DFT results

Q: What does r2SCAN meta-GGA give for La5IrS4 (I4/m)?
A: The G-modulus is 32 GPa and the Young's modulus E is 84 GPa.

Q: What does r2SCAN+rVV10 give for Tl₂InSe₃ (Ibam)?
A: The G-modulus is 16 GPa and the Young's modulus E is 41 GPa.

Task: estimate the r2SCAN+rVV10 result for CsTl(SeH)₂ (I4/m).
Answer: G-modulus 5 GPa and Young's modulus E 12 GPa

Q: What does r2SCAN meta-GGA give for TaSi4N7 (F-43m)?
A: The G-modulus is 136 GPa and the Young's modulus E is 343 GPa.